Computed values

At the PBEsol level, ZrNbCN in P21/m shows a ρ(300 K) of 21.2 μΩ-cm. According to PBEsol, TiHfNi in Fmmm has a ρ(300 K) of 103.4 μΩ-cm. According to PBEsol, VRuRhPt in Pmmm has a ρ(300 K) of 11.5 μΩ-cm. According to r2SCAN, ScZr4NbSi4 in P4/m has a ρ(300 K) of 52.7 μΩ-cm. According to r2SCAN, MgTiPtCu in F-43m (on the lattice of MgTiPtPd) has a ρ(300 K) of 44.1 μΩ-cm. According to r2SCAN, Ti3CN2 in P-3m1 has a ρ(300 K) of 17.2 μΩ-cm. According to r2SCAN, TiN in R3m (remark: doubtful) has a ρ(300 K) of 49.2 μΩ-cm. Experiment gives TiN (fcc, Fm-3m) a resistivity of 21.7 μΩ cm (293 K). According to r2SCAN, TiW2NbC2 in Pm (on the lattice of TiTa2NbC2) has a ρ(300 K) of 25.5 μΩ-cm. According to PBEsol, V6WSn in Pm-3 (on the lattice of V6WGe) has a ρ(300 K) of 49.6 μΩ-cm. At the r2SCAN level, Cu2IrAg in Pmmm (on the lattice of Ru2IrAg) shows a ρ(300 K) of 23.8 μΩ-cm. According to r2SCAN, Mg3AlB8 in P6/mmm has a ρ(300 K) of 5.6 μΩ-cm. According to r2SCAN, Rh3Al2In in P4/mmm has a ρ(300 K) of 6.2 μΩ-cm.